Compound & Symmetry & Case & Theory & Remark & Result \\
\hline
YLuC$_{3}$N$_{6}$ & Cm & - & DD-PBE0 & - & calculated band gap 4.05 eV \\
MnFeGe & Pmmn & under 6 GPa & r²SCAN & - & average volume per atom 12.8 Å³/atom \\
CsGeO6Cl & P312 & -1.6% uniaxial strain along [11-20] & GGA-PBEsol & - & average volume per atom 14.5 Å³/atom \\
Ba$_{2}$Cu$_{3}$Se$_{2}$Te$_{2}$ & I4/mmm & - & PET-OMAD-S (machine-learned potential) & - & elastic stiffness c11 86.71 GPa; elastic stiffness c12 36.63 GPa; elastic stiffness c13 12.01 GPa; elastic stiffness c33 45.37 GPa; elastic stiffness c44 -13.39 GPa \\
Ga$_{3}$AlPBi$_{3}$ & Pmm2 & - & vdW-DF2 & - & calculated band gap 0.00 eV \\
GdY$_{3}$Cu$_{2}$O$_{8}$ & Amm2 & uniaxial strain ∥ [010]: -2% & GGA-PBEsol & - & average volume per atom 12.0 Å³/atom \\
dicalcium stannate & Pbam & +3% (010) biaxial strain & PET-MAD-S 1.6 (machine-learned potential) & - & strain energy per atom 15.08 meV per atom; average in-plane stress (tensile positive) 5.935 GPa \\
PbGe2Br6 & C2/m & - & HSE & doubtful: the cells may differ in a second way, such as a distortion that only some of them made, so their differences needn't come from the stated change & calculated smallest valence-to-conduction band gap at the same k-point 4.151 eV \\
NbAg2 & P6/mmm & +1.12% shear strain between [0001] and [1-100] & r²SCAN & - & electronic DOS in a window of about ±0.2 eV centered on the Fermi energy 0.287 states/eV per atom; average v$_{F}$ 5.173 10⁵ m/s; strain energy per atom 0.253 meV per atom; σ$_{shear}$ 0.425 GPa \\
scandium oxide bromide & Pmmn & - & HSE06+D3(BJ) & - & calculated band gap 4.85 eV \\
Hg$_{3}$S$_{2}$Se & P6$_{3}$mc & - & Stillinger-Weber (force field) & without LO-TO splitting & highest Γ-point phonon frequency 343 cm⁻¹ \\
Cs3RbI4 & Im-3m & - & rev-vdW-DF2 & without LO-TO splitting & highest Γ-point phonon frequency 78 cm⁻¹ \\
CaC2-type yttrium dicarbide & - & [100]–[001] shear strain: +5.4% & r²SCAN & - & electronic DOS in a window of about ±0.2 eV centered on the Fermi energy 0.248 states/eV per atom; average v$_{F}$ 9.401 10⁵ m/s; strain energy per atom 1.576 meV per atom; σ$_{shear}$ 0.657 GPa \\
MnNi$_{5}$Ga$_{4}$ & P4/mmm & under 10 GPa & GGA-PBEsol & - & calculated band gap 0.00 eV \\
VNi & P4/mmm & - & TM & doubtful: it includes the strain energy of another functional's geometry & E$_{f}$ -0.18 eV/atom \\
MoPdS4 & P21/c & - & mBEEF & - & E$_{f}$ -0.24 eV/atom \\